DFT results

crystal, symmetry, case, method, remark, result
pair of neutral Be and K atoms in vacuum, -, "lowest potential curve found, separated-atom asymptote set to zero", scalar-relativistic MP2, not checked against measurements, interaction energy (2.2 Å apart) 1.503 eV; interaction energy (2.4 Å apart) 0.970 eV; interaction energy (2.6 Å apart) 0.567 eV; interaction energy (2.8 Å apart) 0.276 eV; interaction energy (3 Å apart) 0.123 eV
reaction Al(CH3CH(CH2)CH3)2(hfac)* → Al(CH3CH(CH2)CH3)2* + hfac* on Al-terminated θ-CuAl2(001), -, hfac: hexafluoroacetylacetonate, harmonic transition-state theory on RPBE//rev-vdW-DF2, DFT didn't follow the whole path, log10 of the forward rate constant in s⁻¹ (200 °C) 6.2; log10 of the forward rate constant in s⁻¹ (300 °C) 7.6; log10 of the forward rate constant in s⁻¹ (400 °C) 8.6; log10 of the reaction probability per collision from the gas (300 °C) -9.3
"slab model of the antipolar orthorhombic Pbca ZrO2 (211) surface (free-standing, 5 cation layers)", -, "ε_∥ = +3% (biaxial), both faces clean, (hkl) in the 10.1 × 5.3 × 5.1 Å setting", r2SCAN+rVV10, this method missed its lab check, "change from the bulk in the spacing between cation layers 1 and 2 (counted from the surface, mean of both faces) -0.2 %; change from the bulk in the spacing between cation layers 2 and 3 (counted from the surface, mean of both faces) -1.8 %"
cyclo[CH(O)CH2CHCHCHCH]* on Rh(111), -, -, rev-vdW-DF2, -, shortest bond from adsorbate O to surface Rh 2.07 Å; shortest bond from adsorbate C to surface Rh 2.14 Å; O-C bond length within the adsorbate 1.44 Å; longest C-C bond length within the adsorbate 1.54 Å
pair of neutral Mo and Bi atoms in vacuum, -, "different orbitals for different spins, lowest state found", scalar-relativistic r2SCAN, -, net number of unpaired spins (1.6 Å apart) 3; net number of unpaired spins (1.8 Å apart) 3; net number of unpaired spins (2 Å apart) 3
In3AlAs4, P-43m, "point defect C_i, chemically ordered alloy", DD-RSH-CAM, a charge may not be stable; a lower state may be missing; this method missed its lab check, highest stable charge 2 e
beta-SiC, -, "point defect Co_Si, q = +1, defect density 1×10²⁰ cm⁻³, without phonon-carrier scattering", PBEsol (partly with r2SCAN force constants) + T-matrix and Boltzmann transport, "the same calculation in r2SCAN missed its lab check on dopants that give free carriers; the defect's scattering is probably a little low; from a small supercell, whose images affect the defect strongly", mean phonon-defect scattering rate (2 THz) 0.17 ns⁻¹; mean phonon-defect scattering rate (3 THz) 1.0 ns⁻¹; mean phonon-defect scattering rate (4 THz) 4.6 ns⁻¹; mean phonon-defect scattering rate (6 THz) 150 ns⁻¹; mean phonon-defect scattering rate (8 THz) 100 ns⁻¹; mean phonon-defect scattering rate (12 THz) 83 ns⁻¹
bare TiN(100) versus amorphous Al2O3 with 7.2 OH per nm², -, "initial uptake of WF6 after the inhibitor acetic acid (100 Pa; a layer with a one-molecule gap in each cell wherever it stays), gas-phase precursor at a pressure of 10 Pa", transition-state theory on rev-vdW-DF2//r2SCAN+rVV10 (no better than guessing on published processes), "this method missed its lab check on sticking probabilities; first steps on ideal surfaces, not a film's selectivity; one patch of a glass that a learned potential made; the limits are for a further step that takes 1 s or no time; the slab has a lower form; this approach missed its lab check on selectivity; uptake on TiN(100) is rough", lower limit of log10 of the uptake rate on TiN(100) over that on Al2O3 (250 °C) -4.1; upper limit of log10 of the uptake rate on TiN(100) over that on Al2O3 (250 °C) 18.3
(2×2)-O_hcp/Ru(0001) at θ_O = 0.25, -, "surface O atom (bonded to Ru, and to Si of the adsorbate; 0.9 Å above the adsorbate-free surface's top heavy atom) beside reacted SiH3(NiPr2) (split into C6H14NSi (on O and Ru) and 3 × H (on Ru)), at a coverage of 0.99/nm²", r2SCAN+rVV10, other products may be lower, bond length O-Ru 2.08 Å; bond length O-Si (to the adsorbate) 1.61 Å
"Mo (bcc) grain boundary (Σ3, twist, (110) plane) with O solute", -, one impurity atom per 0.84 nm², RPBE, only its sign in r2SCAN was checked against measurements, Rice-Wang change in the work of separation per solute atom (negative if embrittling) (solute at its most stable site on either fracture surface) -2.76 eV
β-Si3N4, -, "point defect Sc_Si, net charge -1 e", r2SCAN, -, Bader charge of N (one atom 3.4 Å from the defect's centre) -2.31 e
surface reaction HCl* + O* → OH* + Cl* on the Ir(111) surface, -, -, r2SCAN+rVV10//rev-vdW-DF2, not checked against measurements, reaction energy (each species adsorbed separately) -1.06 eV
aqueous [NiCl(H2O)5]⁺, -, "octahedral, triplet", ωB97M-V/SMD//B3LYP-D4 with no outer waters, -, intrinsic atomic orbital charge on Ni 1.36 e; intrinsic atomic orbital charge on the Cl ligand -0.79 e; mean intrinsic atomic orbital charge per water ligand 0.09 e; intrinsic atomic orbital charge on the most positive H 0.434 e; spin population on Ni 1.77
α-cristobalite SiO2(101) with 4.9 Cl per nm², -, "inhibitor layer of aniline (bound by aniline + Cl* → C6H6N* + HCl), 1.63 nm² cell", r2SCAN+rVV10, this method missed its lab check on layers' densities and losses; this layer may not form, saturation coverage (until sites run out or further molecules gain over 0.5 eV less than the first) 4.9 molecules per nm²
an adlayer of SiCl on Cu(111), -, 0.9 nm² cell, RPBE//rev-vdW-DF2, -, "mean formation energy per adsorbate (1.1 per nm², against SiH4(g), HCl(g) and H2(g)) -0.54 eV; mean formation energy per adsorbate (3.3 per nm², against SiH4(g), HCl(g) and H2(g)) -0.82 eV; mean formation energy per adsorbate (4.4 per nm², against SiH4(g), HCl(g) and H2(g)) -0.81 eV; mean formation energy per adsorbate (5.5 per nm², against SiH4(g), HCl(g) and H2(g)) -0.78 eV; mean formation energy per adsorbate (6.7 per nm², against SiH4(g), HCl(g) and H2(g)) -0.68 eV; mean formation energy per adsorbate (10.0 per nm², against SiH4(g), HCl(g) and H2(g)) -0.37 eV"
zincblende SiGe, F-43m, "point defect V_Si, an ordered alloy, charge -3, spin 1/2, about C2v symmetry, nucleus: Si with 4 Ge at 2.40 Å, 6.23 Å from the atom with the most spin, mean of 4 alike", DD-PBE0 on HSE06 geometries, -, net spin on the atom (in its Voronoi cell) 0.009 electrons
"gas-phase electron–RhF3 collision process yielding the RhF2⁺ fragment ion, a neutral F atom and 2 free electrons", -, -, ωB97M-V//ωB97X-D3(BJ), not checked against measurements, thermochemical threshold energy at 0 K 13.18 eV
amorphous In-Ga-Zn oxide (In:Ga:Zn = 1:4:1), -, "O atom (bonded to 2 Ga and 1 Zn; 3.14 Å from the defect) at an O vacancy holding two H (charge +2; as one H on metal and a hydroxyl; the missing O was bonded to 1 In and 2 Ga; nearest metals Ga at 1.6 Å, Ga at 2.0 Å, In at 2.6 Å, Ga at 3.2 Å and Ga at 3.3 Å)", HSE06 on r2SCAN geometries, such values missed their lab check; a learned potential made the glass, quadrupole coupling C_Q of ¹⁷O 4.73 MHz
gas-phase reaction GeMe4 + H2S → GeMe3(SH) + CH4, -, -, CCSD(T)//PBE0-D3(BJ), not checked against measurements; the barrier from the reactants' complex may be much higher, "activation enthalpy at 298 K (one step, from separated reactants) 213.7 kJ/mol"
"In-Ga-Zn oxide (amorphous, 1:2:1 metal atomic ratio)", -, "O atom (bonded to 2 Ga and 1 Zn at 1.85 to 1.91 Å), pristine structure from quench run 4", r2SCAN with semicore states, such values missed their lab check; a learned potential made the glass, quadrupole coupling C_Q of ¹⁷O 5.91 MHz
Co(C2H4) + C2H4 dissociation channel of the isolated Co(C2H4)2 molecule, -, -, ωB97M-V//ωB97X-D3(BJ), not checked against measurements; spin-contaminated; a ground state's spin is unsure, bond dissociation energy at 0 K 1.65 eV
"polar orthorhombic (Pca21) Hf0.5Zr0.5O2 with Al on 12.5% of the cation sites, Ti on 6.25% of the cation sites and compensating vacancies on 3.12% of the O sites", -, "stress-free, one quasi-random Hf13Zr13Al4Ti2O62 cell", LDA, a more distorted form of the stress-free polar phase is lower, mean static permittivity (at fixed strain) 24.8; static permittivity along the long axis a (at fixed strain) 20.5; static permittivity along b (at fixed strain) 26.9; static permittivity along the polar axis c (at fixed strain) 27.1
clean monoclinic HfO2(001) surface, -, "surface Hf atom (bonded to 6 O, and to O of the adsorbate; 1.2 Å below the adsorbate-free surface's top heavy atom) beside intact adsorbed acetic acid, at a coverage of 0.95/nm²", HSE06 ΔSCF on r2SCAN+rVV10 geometries, "its lab check passed, but had no case like this; the surface is metastable, as it has a lower form; its calibration, in a metal, may not carry over; at best metastable, as a reacted form is lower; a bond of the surface opens; less sure for a transition metal in a compound", "core-level Hf 4f7/2 binding energy (from the vacuum level of the adsorbate-free surface, calibrated to one measured line) 22.21 eV"
"In-Ga-Zn oxide (amorphous, 2:1:1 metal atomic ratio)", -, "Zn atom (bonded to 4 O; 3.49 Å from the defect) at an O vacancy (charge +2; the missing O was bonded to 2 Ga and 1 Zn; nearest metals Zn at 2.0 Å, Ga at 2.2 Å, Ga at 2.3 Å, Ga at 2.5 Å and Ga at 3.3 Å)", HSE06 on r2SCAN geometries, such values missed their lab check; a learned potential made the glass, quadrupole coupling C_Q of ⁶⁷Zn 5.8 MHz